Simulation summary

Within GGA-PBEsol, the (010) surface plane of TaNb2CN2 [Imm2] (slab thickness = 8.8 Å) is found to have a mean distance to the closest neighbouring atom of 2.137 Å, a geometric slab thickness excluding atomic radii of 7.008 Å and a shortest interatomic distance d_min of 2.052 Å. The (11-20) surface plane of ordered Ga0.5Al0.5Sb0.25As0.75 [R3m] (slab thickness = 4.1 Å) was studied in GGA-PBE, where its mean distance to the closest neighbouring atom equals 2.452 Å, its geometric slab thickness excluding atomic radii equals 3.018 Å and its shortest interatomic distance d_min equals 2.412 Å. Within DFT-LDA, the (0001) surface plane of iron germanide (Fe3Ge) [P63/mmc] (slab thickness = 8.1 Å) is found to have a mean distance to the closest neighbouring atom of 2.426 Å, a geometric slab thickness excluding atomic radii of 6.502 Å and a shortest interatomic distance d_min of 2.406 Å. Within GGA-PBE, the (100) surface plane of lutetium indium oxide (LuInO3) [C2/m] (slab thickness = 11.7 Å) is found to have a mean distance to the closest neighbouring atom of 2.156 Å, a geometric slab thickness excluding atomic radii of 10.20 Å and a shortest interatomic distance d_min of 2.087 Å. The (100) surface plane of TiBrCl [P4/nmm] (slab thickness = 4.6 Å) was studied in GGA-PBE, where its mean distance to the closest neighbouring atom equals 2.572 Å, its geometric slab thickness excluding atomic radii equals 2.808 Å and its shortest interatomic distance d_min equals 2.525 Å. A sheet of VSSe [P3m1] (N = 2 layers) was studied in PBE+D3(BJ), where its mean distance to the closest neighbouring atom equals 2.384 Å, its thickness between the outermost atoms equals 8.891 Å and its mean interlayer spacing ⟨d⟩ equals 5.822 Å. The (001) surface plane of potassium chloride (KCl) (slab thickness = 12.5 Å) was studied in GGA-PBEsol, where its mean distance to the closest neighbouring atom equals 3.100 Å and its geometric slab thickness excluding atomic radii equals 9.378 Å. Within GGA-PBEsol, the (100) surface plane of FeB-type hafnium monosilicide (slab thickness = 10.2 Å) is found to have a mean distance to the closest neighbouring atom of 2.538 Å, a geometric slab thickness excluding atomic radii of 8.608 Å and a shortest interatomic distance d_min of 2.419 Å. The (010) surface of MnP-type PdSi [Pnma] (6.9 Å film) was studied in GGA-PBEsol, where its mean distance to the closest neighbouring atom equals 2.375 Å, its geometric slab thickness excluding atomic radii equals 4.938 Å and its shortest interatomic distance d_min equals 2.348 Å. Within GGA-PBE, the (010) surface plane of iron cobalt boride (FeCoB2) [P21/m] (slab thickness = 4.5 Å) is found to have a mean distance to the closest neighbouring atom of 1.940 Å, a geometric slab thickness excluding atomic radii of 2.969 Å and a shortest interatomic distance d_min of 1.787 Å. Within GGA-PBE, the (110) surface plane of aluminum arsenide (AlAs) (slab thickness = 10.1 Å) is found to have a mean distance to the closest neighbouring atom of 2.463 Å, a geometric slab thickness excluding atomic radii of 8.549 Å and a shortest interatomic distance d_min of 2.442 Å. Within GGA-PBEsol, the (11-20) surface of RuRh [P-6m2] (8.1 Å film) is found to have a mean distance to the closest neighbouring atom of 2.563 Å, a geometric slab thickness excluding atomic radii of 6.593 Å and a shortest interatomic distance d_min of 2.514 Å. A sheet of FeCl2 [R-3m] (4 layers) was studied in rev-vdW-DF2, where its mean distance to the closest neighbouring atom equals 2.449 Å, its thickness between the outermost atoms equals 20.52 Å and its mean interlayer spacing ⟨d⟩ equals 5.899 Å. Within GGA-PBEsol, the (11-20) surface plane of Al-Cu compound AlCu [R-3m] (slab thickness = 5.5 Å) is found to have a mean distance to the closest neighbouring atom of 2.476 Å, a geometric slab thickness excluding atomic radii of 4.061 Å and a shortest interatomic distance d_min of 2.435 Å. The (010) surface plane of ordered Hf0.5Zr0.5C [Pmmn] (slab thickness = 7.0 Å) was studied in GGA-PBEsol, where its mean distance to the closest neighbouring atom equals 2.268 Å, its geometric slab thickness excluding atomic radii equals 4.611 Å and its shortest interatomic distance d_min equals 2.219 Å. Within GGA-PBE, the (001) surface plane of Ag-Cd compound Ag2Cd [Immm] (slab thickness = 18.0 Å) is found to have a mean distance to the closest neighbouring atom of 2.924 Å, a geometric slab thickness excluding atomic radii of 16.23 Å and a shortest interatomic distance d_min of 2.885 Å. Within GGA-PBE, the (100) surface of Mn2SiGe [P21] (13.8 Å film) is found to have a mean distance to the closest neighbouring atom of 2.357 Å, a geometric slab thickness excluding atomic radii of 12.64 Å and a shortest interatomic distance d_min of 2.301 Å. The (100) surface plane of zirconium molybdenum telluride (ZrMoTe8) [P422] (slab thickness = 13.1 Å) was studied in GGA-PBE, where its mean distance to the closest neighbouring atom equals 2.860 Å, its geometric slab thickness excluding atomic radii equals 10.63 Å and its shortest interatomic distance d_min equals 2.820 Å. A (001) film of Co-Pd compound Co2Pd (thickness ≈ 12 Å, indexed as {110} in the underlying cubic cell, Fe substituted for the outermost Co) was studied in GGA-PBEsol, where its mean distance to the closest neighbouring atom equals 2.480 Å, its thickness between the outermost atoms equals 10.46 Å and its nearest-neighbour separation between a substitutional atom and the host film equals 2.495 Å. Within PBE+D3(BJ), a sheet of Bi2Te3-type indium(III) telluride (1L) is found to have a mean distance to the closest neighbouring atom of 2.933 Å, a thickness between the outermost atoms of 7.096 Å and a unit-cell parameter a of 4.194 Å. Within GGA-PBEsol, a (311) film of palladium (Pd) (approx. thickness 10 Å, Co instead of the outermost Pd) is found to have a mean distance to the closest neighbouring atom of 2.565 Å, a thickness between the outermost atoms of 8.668 Å and a nearest-neighbour separation between a substitutional atom and the host film of 2.460 Å. A (010) film of cadmium mercury telluride (CdHg2Te3) (thickness ≈ 14 Å, indexed as {110} in the underlying cubic cell, S substituted for the outermost Te) was studied in GGA-PBEsol, where its mean distance to the closest neighbouring atom equals 2.663 Å, its thickness between the outermost atoms equals 11.02 Å and its nearest-neighbour separation between a substitutional atom and the host film equals 2.506 Å. Within GGA-PBE, the (11-20) surface of In2CN [R-3m] (5.0 Å film) is found to have a mean distance to the closest neighbouring atom of 2.302 Å, a geometric slab thickness excluding atomic radii of 3.224 Å and a shortest interatomic distance d_min of 2.246 Å. The (010) surface plane of Ge2SiN4 [P21/m] (slab thickness = 6.1 Å) was studied in GGA-PBE, where its mean distance to the closest neighbouring atom equals 1.735 Å, its geometric slab thickness excluding atomic radii equals 5.111 Å and its shortest interatomic distance d_min equals 1.632 Å. The (10-10) surface plane of ordered Hf0.5Ti0.5N [P-3m1] (slab thickness = 5.3 Å) was studied in GGA-PBEsol, where its mean distance to the closest neighbouring atom equals 2.078 Å, its geometric slab thickness excluding atomic radii equals 3.814 Å and its shortest interatomic distance d_min equals 2.039 Å. Within GGA-PBEsol, the (010) surface plane of Pb-Bi compound PbBi [P21/m] (slab thickness = 9.0 Å) is found to have a mean distance to the closest neighbouring atom of 3.136 Å, a geometric slab thickness excluding atomic radii of 6.608 Å and a shortest interatomic distance d_min of 3.047 Å. The (0001) surface of MoPb2 [P6422] (12.6 Å film) was studied in GGA-PBEsol (remark: doubtful: the cell's symmetry or starting geometry may have kept it from a lower structure), where its mean distance to the closest neighbouring atom equals 2.838 Å, its geometric slab thickness excluding atomic radii equals 10.50 Å and its shortest interatomic distance d_min equals 2.712 Å. The (010) surface plane of cobalt nickel silicide (CoNiSi2) [Pmc21] (slab thickness = 17.5 Å) was studied in GGA-PBE, where its mean distance to the closest neighbouring atom equals 2.264 Å, its geometric slab thickness excluding atomic radii equals 16.49 Å and its shortest interatomic distance d_min equals 2.213 Å. Within GGA-PBE, the (001) surface of HfWO4 [P21] (15.6 Å film) is found to have a mean distance to the closest neighbouring atom of 2.038 Å, a geometric slab thickness excluding atomic radii of 14.69 Å and a shortest interatomic distance d_min of 1.927 Å. Within GGA-PBE, a (001) film of indium arsenide (InAs) (approx. thickness 14 Å, P instead of the outermost As) is found to have a mean distance to the closest neighbouring atom of 2.765 Å, a thickness between the outermost atoms of 11.40 Å and a nearest-neighbour separation between a substitutional atom and the host film of 2.690 Å. Within GGA-PBEsol, the (11-20) surface plane of tungsten aluminum nitride (WAlN2) [P3m1] (slab thickness = 4.5 Å) is found to have a mean distance to the closest neighbouring atom of 1.867 Å, a geometric slab thickness excluding atomic radii of 3.222 Å and a shortest interatomic distance d_min of 1.826 Å. Within GGA-PBEsol, the (10-10) surface of Fe2P-type Pt2Ge [P-62m] (11.8 Å film) is found to have a mean distance to the closest neighbouring atom of 2.476 Å, a geometric slab thickness excluding atomic radii of 10.06 Å and a shortest interatomic distance d_min of 2.367 Å.